Calculated properties

potassium ozonide in I4/mcm, No. 140, compare: mixture by LDA against the same mixture -> LDA energy relative to the mixture of competing phases 29 meV atom⁻¹
Co$_2$RhSn in F$\bar{4}$3m, No. 216, compare: mixture by LDA against the same mixture -> LDA energy relative to the mixture of competing phases 187 meV atom⁻¹
(PH$_4$)(HF$_2$) in P$\bar{4}$2$_1$m, No. 113, compare: mixture by LDA against the same mixture -> LDA energy relative to the mixture of competing phases -27 meV atom⁻¹
NaGaTi2O6 in Amm2, compare: mixture by LDA against the same mixture -> LDA energy relative to the mixture of competing phases 55 meV atom⁻¹
SrUTi$_2$O$_6$ in Pmn2$_1$, No. 31, compare: mixture by LDA against the same mixture -> LDA energy relative to the mixture of competing phases 108 meV atom⁻¹
Mg$_2$TiO$_3$(TeO$_3$) in P$\bar{3}$, No. 147, compare: mixture by LDA against the same mixture -> LDA energy relative to the mixture of competing phases 40 meV atom⁻¹
La$_2$H$_3$Se in P$\bar{3}$m1, No. 164, compare: mixture by LDA against the same mixture -> LDA energy relative to the mixture of competing phases 28 meV atom⁻¹
MgZr$_2$Ni$_2$ in P4/mbm, No. 127, compare: mixture by LDA against the same mixture -> LDA energy relative to the mixture of competing phases -14 meV atom⁻¹
BaSr$_2$As$_2$ in P$\bar{3}$m1, No. 164, compare: mixture by LDA against the same mixture -> LDA energy relative to the mixture of competing phases 21 meV atom⁻¹
Rb3K5Be8O12 in Pm, compare: mixture by LDA against the same mixture -> LDA energy relative to the mixture of competing phases 14 meV atom⁻¹
KNi$_2$S$_3$ in R$\bar{3}$m, No. 166, compare: mixture by LDA against the same mixture -> LDA energy relative to the mixture of competing phases 11 meV atom⁻¹
UNiSi in Pnma, compare: mixture by LDA against the same mixture -> LDA energy relative to the mixture of competing phases -15 meV atom⁻¹